First-principles data

compound; symmetry; case; method; remark; result
uranium arsenide (U3As4); I-43d; neutral C interstitial, 28-atom cell; DFT (PBEsol); -; "near-Fermi-level density of states (DOS, window half-width ≈ 0.4 eV) 2.019 states/eV per atom; spin polarization near the Fermi level 72.69 %; total spin magnetic moment of the cell 21.77 μB; max. atomic spin moment m_s 1.700 μB"
intermetallic ZrPt4Hg4; I4/mmm; -; WC; -; near-Fermi-level density of states (DOS, window half-width ≈ 0.4 eV) 0.625 states/eV per atom
intermetallic Ti2CoCu3Al2; Pm; -; hybrid DFT (HSE06); -; "near-Fermi-level density of states (DOS, window half-width ≈ 0.4 eV) 0.426 states/eV per atom; Hill-averaged shear modulus G_H 54.52 GPa; E_Hill 144.4 GPa; isotropic Poisson ratio (VRH) 0.324"
aluminum zirconium carbide (Al4Zr2C5); C2/m; -; DFT (r2SCAN); -; near-Fermi-level density of states (DOS, window half-width ≈ 0.4 eV) 0.154 states/eV per atom
niobium vanadium sulfide (NbVS5); P2_1/m; Ta-on-vanadium substitution, 1 in 4; HSE06+D3(BJ); -; "near-Fermi-level density of states (DOS, window half-width ≈ 0.4 eV) 0.080 states/eV per atom; spin polarization near the Fermi level 3.41 %; total spin magnetic moment of the cell 5.902 μB; max. atomic spin moment m_s 1.744 μB"
intermetallic CaNi2; P6_3/mmc; neutral C interstitial, 36-atom cell; DFT-LDA; doubtful: the average over energy may be far from the value at the Fermi level itself, and can even change the other way; near-Fermi-level density of states (DOS, window half-width ≈ 0.4 eV) 0.857 states/eV per atom
Nb7Ru; I4/mmm; neutral Ru vacancy, 32-atom cell; MS0; -; near-Fermi-level density of states (DOS, window half-width ≈ 0.4 eV) 0.944 states/eV per atom
scandium molybdenum silicide (Sc2MoSi2); P4/mbm; Nb-on-Sc substitution, 1 in 12; hybrid DFT (HSE06); -; near-Fermi-level density of states (DOS, window half-width ≈ 0.4 eV) 0.412 states/eV per atom
intermetallic Sr2PtPd3Al4; P-4m2; -; DFT (r2SCAN); -; near-Fermi-level density of states (DOS, window half-width ≈ 0.4 eV) 0.462 states/eV per atom
Sn3Ge4Si5; P1; neutral Ge vacancy (site 1 of 4), 24-atom cell; HSEsol; -; near-Fermi-level density of states (DOS, window half-width ≈ 0.4 eV) 0.140 states/eV per atom
tantalum niobium molybdenum sulfide (Ta3NbMoS10); R3m; neutral missing S atom (site 4 of 10), 45-atom cell; DFT-LDA; -; near-Fermi-level density of states (DOS, window half-width ≈ 0.4 eV) 0.513 states/eV per atom
YNb2Ru3; P4/mmm; -; DFT (r2SCAN); -; near-Fermi-level density of states (DOS, window half-width ≈ 0.4 eV) 0.746 states/eV per atom
paramontroseite VO2; -; -; DFT-LDA; -; "near-Fermi-level density of states (DOS, window half-width ≈ 0.4 eV) 0.534 states/eV per atom; spin polarization near the Fermi level 84.60 %; max. atomic spin moment m_s 1.118 μB"
ZrMo3C2N2; C2/m; neutral antisite C on the N sublattice, 32-atom cell; hybrid DFT (HSE06); -; near-Fermi-level density of states (DOS, window half-width ≈ 0.4 eV) 0.209 states/eV per atom
Sc3RhGa3Si2; P31m; La substituting for Sc, 1 in 9; DFT (PBEsol); -; near-Fermi-level density of states (DOS, window half-width ≈ 0.4 eV) 0.348 states/eV per atom
intermetallic Ta2V3Mo; R-3m; neutral antisite Ta on the vanadium sublattice, 24-atom cell; r²SCAN+D3(BJ); -; near-Fermi-level density of states (DOS, window half-width ≈ 0.4 eV) 0.625 states/eV per atom
ordered In3Se1.5S2.5; R3m; N-on-S substitution (site 1 of 3), 1 in 10; DFT (r2SCAN); -; near-Fermi-level density of states (DOS, window half-width ≈ 0.4 eV) 0.144 states/eV per atom
intermetallic Mg3La3PdAu2; P31m; -; rSCAN; -; near-Fermi-level density of states (DOS, window half-width ≈ 0.4 eV) 0.822 states/eV per atom
ZrWO4; I41/amd; neutral Zr-on-W antisite, 24-atom cell; r²SCAN+SOC; -; near-Fermi-level density of states (DOS, window half-width ≈ 0.4 eV) 0.508 states/eV per atom
body-centered cubic Nb; -; -; DFT (PBEsol); -; near-Fermi-level density of states (DOS, window half-width ≈ 0.4 eV) 1.438 states/eV per atom
MnAgIn2Te4; I-42m; -; DFT-LDA; -; "near-Fermi-level density of states (DOS, window half-width ≈ 0.4 eV) 0.348 states/eV per atom; spin polarization near the Fermi level -50.45 %; max. atomic spin moment m_s 3.919 μB"
titanium tantalum carbide (Ti8Ta2C5); P-1; -; HISS; -; near-Fermi-level density of states (DOS, window half-width ≈ 0.4 eV) 0.481 states/eV per atom
IrO2; Pa-3; -; hybrid DFT (HSE06); -; near-Fermi-level density of states (DOS, window half-width ≈ 0.4 eV) 0.533 states/eV per atom
A15 V3Au; -; In-on-Au substitution, 1 in 8; hybrid DFT (HSE06); -; near-Fermi-level density of states (DOS, window half-width ≈ 0.4 eV) 0.768 states/eV per atom
hafnium niobium molybdenum nitride (Hf2Nb3MoN6); Amm2; -; HSE03; -; near-Fermi-level density of states (DOS, window half-width ≈ 0.4 eV) 0.282 states/eV per atom
WMoGe2Si2; P4/mmm; neutral Si-on-Mo antisite, 24-atom cell; DFT (PBEsol); -; near-Fermi-level density of states (DOS, window half-width ≈ 0.4 eV) 0.313 states/eV per atom
intermetallic Zr4PtGa3; Pmm2; -; DFT (PBEsol); -; near-Fermi-level density of states (DOS, window half-width ≈ 0.4 eV) 0.714 states/eV per atom
TaMoRuCoRh4; Amm2; -; hybrid DFT (HSE06); -; "near-Fermi-level density of states (DOS, window half-width ≈ 0.4 eV) 0.462 states/eV per atom; excess enthalpy over a mechanical mixture of Amm2 TaMoRuCo5 and Amm2 TaMoRuRh5 18.34 meV per atom"
In2Sb2SeTe5; Cm; neutral antisite Te on the In sublattice (6-fold site), 30-atom cell; DFT (r2SCAN); -; near-Fermi-level density of states (DOS, window half-width ≈ 0.4 eV) 0.260 states/eV per atom
ZrTiSe3Te; P3m1; Ga-on-Ti substitution, 1 in 4; rVV10; -; near-Fermi-level density of states (DOS, window half-width ≈ 0.4 eV) 0.300 states/eV per atom
scandium vanadium rhodium boride (Sc2VRh5B2); P4/mbm; neutral missing Rh atom (4-fold site), 40-atom cell; r²SCAN+rVV10; -; "near-Fermi-level density of states (DOS, window half-width ≈ 0.4 eV) 0.430 states/eV per atom; spin polarization near the Fermi level 34.75 %; total spin magnetic moment of the cell 5.438 μB; max. atomic spin moment m_s 1.169 μB"
potassium zinc fluoride (K3ZnF6); I4/m; Cs-on-K substitution (8-fold site), 1 in 9; DFT (PBEsol); -; near-Fermi-level density of states (DOS, window half-width ≈ 0.4 eV) 0.659 states/eV per atom